Simulation summary

| crystal | symmetry | system | theory | calculated band-gap energy [eV] |
|---|---|---|---|---|
| Ag4Cu | - | (0001) thin film, about 11 Å thick ({111} on the underlying cubic axes) | DFT (LDA) | 0.00 |
| Sr2Sc2O5 | C2/m, No. 12 | (010) slab, 8.2 Å film | HISS | 4.74 |
| Ba6Pd2Zn | P-31m, No. 162 | (11-20) slab, 7.9 Å film | DFT-HSE06 | 0.00 |
| Ca2AuGa | Amm2, No. 38 | (010) slab, 4.1 Å film | HISS | 0.00 |